{"compound": "SnGe5Te6", "space_group": "Pm", "system": "neutral Te vacancy (site 3 of 4), 24-atom cell, from the pure elements", "method": "r²SCAN+SOC", "remark": "doubtful: it includes the strain energy of another functional's geometry", "formation energy E_f [eV]": 1.66}
{"compound": "LaFeSi₃", "space_group": "#107", "system": "neutral Fe self-interstitial, 25-site supercell, all Δμ = 0 relative to the elemental phases", "method": "SCAN", "remark": "doubtful: it includes the strain energy of another functional's geometry", "formation energy E_f [eV]": 0.72}
{"compound": "Sc₂Pd₂Ge₃", "space_group": "#11", "system": "neutral H at an interstitial site, 28-site supercell, all Δμ = 0 relative to the elemental phases", "method": "r2SCAN", "formation energy E_f [eV]": 0.43}
{"compound": "PtCuAl₂", "space_group": "#225", "system": "neutral antisite Pt on the Cu sublattice, 32-site supercell, all Δμ = 0 relative to the elemental phases", "method": "r2SCAN", "formation energy E_f [eV]": -1.18}
{"compound": "Sc₄BBrCl₄", "space_group": "#12", "system": "neutral Cl-site vacancy (4-fold site), 30-site supercell, all Δμ = 0 relative to the elemental phases", "method": "PET-OMAD-S (machine-learned potential)", "formation energy E_f [eV]": 4.11}
{"compound": "K₂SiAs₂", "space_group": "#72", "system": "neutral H at an interstitial site, 30-site supercell, all Δμ = 0 relative to the elemental phases", "method": "vdW-DF3-opt1", "remark": "doubtful: it includes the strain energy of another functional's geometry", "formation energy E_f [eV]": 1.18}
{"compound": "HfZrTi₄N₆", "space_group": "#156", "system": "neutral antisite Hf on the Ti sublattice (site 1 of 4), 48-site supercell, all Δμ = 0 relative to the elemental phases", "method": "PBEsol", "formation energy E_f [eV]": 0.12}
{"compound": "Zr3TiAs4", "space_group": "P3m1", "system": "neutral Ti vacancy, 32-atom cell, from the pure elements", "method": "SG4", "remark": "doubtful", "formation energy E_f [eV]": 2.67}